Simulation summary

crystal; symmetry; case; theory; result; expt.
Cs2NaNbOF5; I4mm; -; r2SCAN; "lattice constant a 6.312 Å; lattice constant c 8.730 Å; density 4.705 g/cm³; mean distance to the nearest neighbour 2.262 Å; shortest distance from O to its first shell of neighbours 1.776 Å; longest distance from O to its first shell of neighbours 1.776 Å"; -
NpSi2; C2/c; +3% biaxial strain in the (001) plane; PBEsol; "lattice constant a 5.652 Å; lattice constant b 5.645 Å; lattice constant c 7.400 Å; density 8.889 g/cm³; mean distance to the nearest neighbour 2.535 Å; shortest distance from Np to its first shell of neighbours 3.031 Å"; unstrained NpSi2 (ThSi2 type, I41/amd): density = 9.03 g/cm³ (X-ray)
ScSbS; P4/nmm; +1.5% uniaxial strain along [001]; r2SCAN; "lattice constant a 3.984 Å; lattice constant c 8.337 Å; density 4.989 g/cm³; mean distance to the nearest neighbour 2.654 Å; shortest distance from Sc to its first shell of neighbours 2.572 Å; longest distance from Sc to its first shell of neighbours 3.282 Å"; -
PbS; Pm-3m; at 3 GPa; r2SCAN; "lattice constant a 3.582 Å; density 8.642 g/cm³; mean distance to the nearest neighbour 3.102 Å; shortest distance from S to its first shell of neighbours 3.102 Å; longest distance from S to its first shell of neighbours 3.102 Å; change in volume -4.403 %"; PbS (Fm-3m) at ambient pressure: density = 7.597 g/cm³